Crystal & Space group & System & Theory & Remark & CBM depth below vacuum [eV] \\
\hline
(010) ordered ZnS$_{0.25}$Se$_{0.75}$ surface & Cm & 9.8 Å thin film & r2SCAN meta-GGA & - & 3.6 \\
Al1 Cl1 S1 & P3m1 & two-dimensional structure, 1L & HSE06+D3 & doubtful & 4.0 \\
(100) lithium indium disulfide surface & Pna2$_{1}$ & 3.4 Å thin film & HSE06 hybrid DFT & - & 3.3 \\
Ge1 S4 Se6 Sn4 & Cm & two-dimensional structure, 2-layer slab & DFT-LDA & - & 5.8 \\
(11$\bar{2}$0) As4 Ga4 S1 Zn1 surface & R3m & 6.0 Å thin film & HISS+SOC & - & 4.5 \\
(001) silver orthosilicate surface & P4$_{2}$/n & 9.3 Å thin film & vdW-DF3-opt2 & - & 6.0 \\
Tl2TiCl2Br4 & C2/m & (001) surface, 11.7 Å film & GGA-PBEsol & - & 4.9 \\
(110) K1 Na1 O2 Zn1 surface & C2/c & 9.7 Å thin film & r2SCAN meta-GGA & - & 1.1 \\
Bi1 Ge1 Sb1 Te4 & C2/m & two-dimensional structure, 1L & r2SCAN+rVV10 & - & 4.2 \\
Ge1 I4 Pb1 & C2/m & two-dimensional structure, 1L & rVV10 & - & 4.1 \\
(010) Cd2 Cu1 Ga1 S4 surface & Cm & 7.8 Å thin film & r2SCAN meta-GGA & - & 3.9 \\
(010) Al1 N6 Sc2 Y3 surface & C2/m & 9.8 Å thin film & HISS & - & 1.5 \\
Sn1 Sr2 & - & thin (001)-oriented layer, thickness ~10 Å, Eu replacing the outermost Sr atoms & r2SCAN meta-GGA & - & 2.4 \\
KNaGdTaO5 & P4/nmm & (100) surface, 11.3 Å film & GGA-PBEsol & - & 1.1 \\
(010) Cd2 O1 Rb2 Se2 surface & C2/m & 4.3 Å thin film & GGA-PBEsol & - & 1.7 \\
(100) As1 Ca1 K1 surface & P4/nmm & 12.7 Å thin film & TASK & - & 0.5 \\